amorphous form of Ga2O3, O atom (bonded to 3 Ga at 1.81 to 2.05 Å) (the lower in coupling of 2 such), defect-free, quenched sample 8 / LAK on r2SCAN geometries (remark: such values missed their lab check; a learned potential made the glass) / ¹⁷O QCC (C_Q): 4.62 MHz
bare NiAl(110) surface, ordered monolayer of the phosphonic acid C18H39O3P (R-PO(OH)2 → RPO3* + H2, R = octadecyl) / optB88-vdW on rev-vdW-DF2 geometries (remark: this kind of calculation missed its lab check; at one density or more, the molecules pull a cation off the surface, and may etch it) / molecular surface concentration (3.46 or 4.33, whichever has the lower energy per molecule): 3.46 molecules/nm²